## bare Ru(0001), inhibitor layer of methoxytrimethylsilane (bound by SiMe3(OMe) → SiC4H11O* + ½ H2), 1.57 nm² cell, 0.6 molecules per nm²
r²SCAN+rVV10 results
average carbon–ruthenium distance for the bonds that attach the adsorbate to the surface: 2.32 Å
average oxygen–ruthenium distance for the bonds that attach the adsorbate to the surface: 2.24 Å
mean fragment charge (Bader) for the largest adsorbed piece of a molecule: -0.33 e
supercell dipole moment change from the uninhibited surface, positive when the positive end points to the vacuum: 0.79 e Å